Calculated properties

Within r²SCAN, FeSrN2 (P2_1/c) is found to have a strontium 4d density of states at the Fermi energy per eV per strontium atom of 0.055, an iron 3d density of states at the Fermi energy per eV per iron atom of 0.36 and a nitrogen 2p density of states at the Fermi energy per eV per nitrogen atom of 0.20. Within r²SCAN, BiPt5Ni (P4/mmm) is found to have a nickel 3d density of states at the Fermi energy per eV per nickel atom of 0.65, a platinum 5d density of states at the Fermi energy per eV per platinum atom of 0.59, a bismuth 6s density of states at the Fermi energy per eV per bismuth atom of 0.068 and a bismuth 6p density of states at the Fermi energy per eV per bismuth atom of 0.28.